1. Zr₂GaB₂ (No. 187): DFT-PBE density 6.33 g/cm³, energy above competing phases 71 meV/atom, cohesive energy 6.30 eV/atom, states at Fermi level 0.32 per eV per atom
2. Pt₅S₄I₂ (No. 71): rev-vdW-DF2 density 9.23 g/cm³, states at Fermi level 0.105 per eV per atom
3. Rb₃CuAg₂Sb₂ (No. 12): DFT-r2SCAN density 4.89 g/cm³, energy above competing phases 33 meV/atom, cohesive energy 2.49 eV/atom
4. Rb₄HfS₄ (No. 114): DFT-PBE density 3.34 g/cm³, energy above competing phases -29 meV/atom, cohesive energy 3.79 eV/atom
5. β-K2SO4-type Ba₂SiO₄: DFT-HSE06 calculated least direct gap 6.42 eV, density 5.43 g/cm³, energy above competing phases -67 meV/atom [observed: density 5.48 g/cm³ (Eu2+-activated phosphor)]
6. Li₂MgPd₃In₂ (No. 6): DFT-r2SCAN volume 16.4 Å³ per atom
7. ZnCoSnSe₄ (No. 121): DFT-r2SCAN density 5.26 g/cm³, energy above competing phases 26 meV/atom, cohesive energy 3.29 eV/atom
8. LiCo(SO4)2 (C2/m): PBE+U formation energy -1.68 eV per atom
9. Li₂PtIrTe₄ (No. 164): DFT-r2SCAN volume 22.7 Å³ per atom
10. Li₆Mn₃Sn₅O₁₆ (No. 7), gap: HSE06, wavelength: 589, thickness: 500: r2SCAN+U with independent particles and HSE06's gap, at long wavelengths long-wave refractive index by independent particles 1.87, long-wave birefringence by independent particles 0.083
11. alpha-MgSO₄: DFT-r2SCAN net magnetic moment 0.00 μB per atom
12. LuPt₂Si (No. 62): DFT-r2SCAN net magnetic moment 0.00 μB per atom
13. VTcCl₆ (No. 162): r2SCAN+U+rVV10 calculated band gap 0.43 eV
14. Ho₅Tl₃ (No. 65): DFT-r2SCAN volume 28.0 Å³ per atom
15. Sc₃Al₂N₄ (No. 156): DFT-r2SCAN shear modulus 128 GPa, Young's modulus 307 GPa
16. CuMnGaO₄ (No. 15): DFT-r2SCAN density 5.64 g/cm³, energy above competing phases 47 meV/atom, cohesive energy 4.72 eV/atom